Crystal; Symmetry; Theory; Result
monoclinic trivanadium tetrasulfide; C2/m; PBE; "density 4.31 g/cm³; energy above competing phases 15 meV/atom; cohesive energy 5.07 eV/atom; states at Fermi level 0.38 per eV per atom"
rhombohedral Pr2Si; R-3m; r2SCAN; "density 5.09 g/cm³; states at Fermi level 0.482 per eV per atom"
orthorhombic FeLi3O4; Cmmm; r2SCAN; "density 3.66 g/cm³; energy above competing phases 77 meV/atom; cohesive energy 4.40 eV/atom"
tetragonal CsCl3; P4/mmm; r2SCAN; "density 2.44 g/cm³; energy above competing phases 54 meV/atom; cohesive energy 2.34 eV/atom"